Calculated properties

cluster of 6 Cu atoms on Cu(111) (lowest-lying isomer found, unreacted with the support) was studied in PBEsol (remark: the same calculation in r2SCAN+rVV10 missed its lab check), where its binding energy per atom against isolated adatoms (positive if bound) equals 0.44 eV, its energy to detach one atom as an isolated adatom equals 0.67 eV, its energy per atom relative to the bulk metal equals 0.52 eV, its binding energy per atom against free atoms (positive if bound) equals 3.55 eV, its energy to split into adsorbed clusters of 4 and 2 atoms equals 1.08 eV and its energy to split into adsorbed clusters of 3 and 3 atoms equals 1.18 eV.
Within PBEsol, a 2-atom Ta cluster on Ru(0001) (lowest form found, unreacted with the surface) (remark: the same calculation in r2SCAN+rVV10 missed its lab check) is found to have a binding energy per atom against isolated adatoms (positive if bound) of -0.09 eV, an energy to detach one atom as an isolated adatom of -0.19 eV, an energy per atom relative to the bulk metal of 0.40 eV and a binding energy per atom against free atoms (positive if bound) of 8.53 eV.
Within r²SCAN+rVV10, W 3-atom cluster on dimerized Ge(100)-(2×1) carrying a single H on every dimer atom (putative global minimum, including any reaction with the surface) (remark: this method missed its lab check; may include a change of the surface itself; it reacts with the surface, and a lower structure may well be missing) is found to have a binding energy per atom against isolated adatoms (positive if bound) of 1.66 eV, an energy per atom relative to the bulk metal of 2.40 eV and a binding energy per atom against free atoms (positive if bound) of 5.95 eV.
a 2-atom Al cluster on bare NiAl(110) (lowest form found, unreacted with the surface) was studied in r²SCAN+rVV10 (remark: this method missed its lab check), where its binding energy per atom against isolated adatoms (positive if bound) equals 0.18 eV, its energy to detach one atom as an isolated adatom equals 0.37 eV, its energy per atom relative to the bulk metal equals 0.09 eV and its binding energy per atom against free atoms (positive if bound) equals 3.65 eV.
W ad-cluster of 3 atoms on Ir(111) (lowest-lying isomer found, unreacted with the support) was studied in r²SCAN+rVV10 (remark: this method missed its lab check), where its binding energy per atom against isolated adatoms (positive if bound) equals 0.26 eV, its energy to detach one atom as an isolated adatom equals 1.04 eV, its energy per atom relative to the bulk metal equals 1.43 eV and its binding energy per atom against free atoms (positive if bound) equals 6.92 eV.
a 3-atom Ta cluster on bare θ-TaN(0001), ending in Ta (lowest-lying isomer found, unreacted with the support) was studied in PBEsol (remark: the same calculation in r2SCAN+rVV10 missed its lab check), where its binding energy per atom against isolated adatoms (positive if bound) equals 0.74 eV, its energy to detach one atom as an isolated adatom equals 1.06 eV, its energy per atom relative to the bulk metal equals 0.84 eV and its binding energy per atom against free atoms (positive if bound) equals 8.09 eV.
the W_3 cluster on α-cristobalite SiO$_2$(101) (4.9 NH$_2$/nm²) (lowest-lying isomer found, unreacted with the support) was studied in r²SCAN+rVV10 (remark: this method missed its lab check; may include a change of the surface itself; rests on an intact structure that is metastable against reacting with the surface; the surface is metastable, as it has a lower form), where its binding energy per atom against isolated adatoms (positive if bound) equals 2.64 eV and its energy to detach one atom as an isolated adatom equals 4.09 eV.
Within r²SCAN+rVV10, Ir 3-atom cluster on dimerized Si(100)-(2×1) carrying a single F on every dimer atom (putative global minimum, including any reaction with the surface) (remark: this method missed its lab check; an atom lies within the surface; may include a change of the surface itself; it reacts with the surface, and a lower structure may well be missing) is found to have a binding energy per atom against isolated adatoms (positive if bound) of 0.95 eV.
Rh ad-cluster of 6 atoms on Pt(111) (lowest-lying isomer found, unreacted with the support) was studied in RPBE (remark: the same calculation in r2SCAN+rVV10 missed its lab check; its magnetic state differs between methods), where its binding energy per atom against isolated adatoms (positive if bound) equals 0.59 eV, its energy to detach one atom as an isolated adatom equals 0.90 eV, its energy per atom relative to the bulk metal equals 0.79 eV, its binding energy per atom against free atoms (positive if bound) equals 4.19 eV, its energy to split into adsorbed clusters of 4 and 2 atoms equals 1.17 eV and its energy to split into adsorbed clusters of 3 and 3 atoms equals 1.08 eV.
Within PBEsol, Ru_6 adsorbed on pristine β-Si$_3$N$_4$(0001) (lowest-lying isomer found, unreacted with the support) (remark: the same calculation in r2SCAN+rVV10 missed its lab check; the surface is metastable, as it has a lower form) is found to have a binding energy per atom against isolated adatoms (positive if bound) of 0.23 eV, an energy to detach one atom as an isolated adatom of 0.28 eV, an energy per atom relative to the bulk metal of 1.41 eV, a binding energy per atom against free atoms (positive if bound) of 6.36 eV, an energy to split into adsorbed clusters of 4 and 2 atoms of -0.29 eV and an energy to split into adsorbed clusters of 3 and 3 atoms of -1.21 eV.
Within RPBE, Sb_5 cluster on the clean TiN(100) surface (lowest-lying isomer found, unreacted with the support) (remark: the same calculation in r2SCAN+rVV10 missed its lab check) is found to have a binding energy per atom against isolated adatoms (positive if bound) of 0.38 eV, an energy to detach one atom as an isolated adatom of 0.05 eV, a binding energy per atom against free atoms (positive if bound) of 2.24 eV and an energy to split into adsorbed clusters of 3 and 2 atoms of 0.71 eV.
Sn ad-cluster of 3 atoms on Ti(0001) (lowest-lying isomer found, unreacted with the support) was studied in PBEsol (remark: the same calculation in r2SCAN+rVV10 missed its lab check; the program warned about an electronic state; the slab's magnetism may be an artefact), where its binding energy per atom against isolated adatoms (positive if bound) equals 0.14 eV, its energy to detach one atom as an isolated adatom equals 0.26 eV and its binding energy per atom against free atoms (positive if bound) equals 4.70 eV.
Within r²SCAN+rVV10, a 5-atom Ag cluster on bare ZrN(100) (lowest form found, unreacted with the surface) (remark: this method missed its lab check; a larger cell may hold a lower, longer shape) is found to have a binding energy per atom against isolated adatoms (positive if bound) of 0.35 eV, an energy to detach one atom as an isolated adatom of 0.46 eV, an energy per atom relative to the bulk metal of 0.70 eV, a binding energy per atom against free atoms (positive if bound) of 2.47 eV and an energy to split into adsorbed clusters of 3 and 2 atoms of 0.95 eV.
a 5-atom Co cluster on Co(0001) (lowest form found, unreacted with the surface) was studied in r²SCAN+rVV10 (remark: this method missed its lab check), where its binding energy per atom against isolated adatoms (positive if bound) equals 0.31 eV, its energy to detach one atom as an isolated adatom equals 0.55 eV, its binding energy per atom against free atoms (positive if bound) equals 4.27 eV and its energy to split into adsorbed clusters of 3 and 2 atoms equals 0.81 eV.
Mo_2 cluster on the clean GaN(10$\bar{1}$0) surface (lowest-lying isomer found, unreacted with the support) was studied in r²SCAN+rVV10 (remark: this method missed its lab check), where its binding energy per atom against isolated adatoms (positive if bound) equals 0.96 eV, its energy to detach one atom as an isolated adatom equals 1.92 eV, its energy per atom relative to the bulk metal equals 2.42 eV and its binding energy per atom against free atoms (positive if bound) equals 3.57 eV.
Within r²SCAN+rVV10, In_4 on single-layer MoS$_2$ (lowest-lying isomer found, unreacted with the support) (remark: this method missed its lab check; a larger cell may hold a lower, longer shape) is found to have a binding energy per atom against isolated adatoms (positive if bound) of 0.46 eV, an energy to detach one atom as an isolated adatom of 1.09 eV, a binding energy per atom against free atoms (positive if bound) of 1.80 eV and an energy to split into adsorbed clusters of 2 and 2 atoms of 1.43 eV.
Within RPBE, a 5-atom Ti cluster on bare tetragonal W2N(001), of the β-Mo2N type (lowest form found, unreacted with the surface) (remark: the same calculation in r2SCAN+rVV10 missed its lab check; a larger cell may hold a lower, longer shape; rests on an intact structure that is metastable against reacting with the surface; the surface is metastable, as it has a lower form) is found to have a binding energy per atom against isolated adatoms (positive if bound) of 0.44 eV, an energy to detach one atom as an isolated adatom of 0.31 eV, an energy per atom relative to the bulk metal of 0.00 eV, a binding energy per atom against free atoms (positive if bound) of 4.81 eV and an energy to split into adsorbed clusters of 3 and 2 atoms of 1.41 eV.
Within HSE06+D3(BJ)//r²SCAN+rVV10, a 2-atom W cluster on chlorinated monoclinic HfO2(-111), with 2.3 terminal Cl and 6.9 bridging Cl per nm² (putative global minimum, including any reaction with the surface) (remark: the same calculation in r2SCAN+rVV10 missed its lab check; may include a change of the surface itself; it reacts with the surface, and a lower structure may well be missing) is found to have a binding energy per atom against isolated adatoms (positive if bound) of 0.52 eV and a binding energy per atom against free atoms (positive if bound) of 3.98 eV.
Within PBEsol, Sn_4 on single-layer WSe$_2$ (lowest-lying isomer found, unreacted with the support) (remark: the same calculation in r2SCAN+rVV10 missed its lab check; the flat form isn't level) is found to have a binding energy per atom against isolated adatoms (positive if bound) of 1.65 eV, an energy to detach one atom as an isolated adatom of 2.55 eV and an energy to split into adsorbed clusters of 2 and 2 atoms of 2.65 eV.
Within r²SCAN+rVV10, a 5-atom Cu cluster on monolayer MoTe2 (lowest form found, unreacted with the surface) (remark: this method missed its lab check; the program warned about an electronic state) is found to have a binding energy per atom against isolated adatoms (positive if bound) of 0.73 eV, an energy to detach one atom as an isolated adatom of 1.19 eV, an energy per atom relative to the bulk metal of 1.65 eV, a binding energy per atom against free atoms (positive if bound) of 2.48 eV and an energy to split into adsorbed clusters of 3 and 2 atoms of 1.66 eV.
Within HSE06+D3(BJ)//r²SCAN+rVV10, 6-atom Ag nanocluster on ML h-BN (lowest-lying isomer found, unreacted with the support) (remark: the same calculation in r2SCAN+rVV10 missed its lab check) is found to have a binding energy per atom against isolated adatoms (positive if bound) of 1.35 eV, a binding energy per atom against free atoms (positive if bound) of 1.58 eV and an energy to split into adsorbed clusters of 4 and 2 atoms of 2.12 eV.
Within HSE06+D3(BJ)//r²SCAN+rVV10, Ta_4 on single-layer WS$_2$ (lowest-lying isomer found, unreacted with the support) (remark: the same calculation in r2SCAN+rVV10 missed its lab check; rests on an intact structure that is metastable against reacting with the surface; the program warned about an electronic state) is found to have a binding energy per atom against isolated adatoms (positive if bound) of 2.80 eV and a binding energy per atom against free atoms (positive if bound) of 5.09 eV.
Within PBEsol, a 6-atom Pt cluster on Ag(111) (lowest form found, unreacted with the surface) (remark: the same calculation in r2SCAN+rVV10 missed its lab check) is found to have a binding energy per atom against isolated adatoms (positive if bound) of 1.03 eV, an energy per atom relative to the bulk metal of 1.14 eV and an energy to split into adsorbed clusters of 3 and 3 atoms of 2.52 eV.
Sb_2/α-Al$_2$O$_3$(0001) (clean surface) (lowest-lying isomer found, unreacted with the support) was studied in PBEsol (remark: the same calculation in r2SCAN+rVV10 missed its lab check; the flat form isn't level), where its binding energy per atom against isolated adatoms (positive if bound) equals 1.18 eV, its energy to detach one atom as an isolated adatom equals 2.37 eV and its binding energy per atom against free atoms (positive if bound) equals 2.35 eV.